compound	space group	method	formation energy from the elements [eV/atom]
K2U3WO12	P-1	r2SCAN+U	-2.92
SnRh₅Mg₄	P4/mmm	DFT (r2SCAN)	-0.52
PaFe₂BeO₆	P1	r2SCAN+U	-2.55
Y₆Se₃S₂	R3̄m	r2SCAN+rVV10	-1.95
PaMnNaSe₄	Imma	r2SCAN+rVV10	-1.30
Bi₂Sr₃BaO	I4mm	r2SCAN+rVV10	-1.76
Fe₂PuSi₂	C2/m	DFT (r2SCAN)	-0.44
NpOBr	P4/nmm	r2SCAN+rVV10	-2.93
Ir₂Ni	C2/m	DFT (r2SCAN)	0.06
MgEr₂Ge₂	P4/mbm	DFT (r2SCAN)	-0.86
Sc3RhIn3Si2	P-62m	DFT (r2SCAN)	-0.65
AlGaLa₄	C2/m	DFT (r2SCAN)	-0.36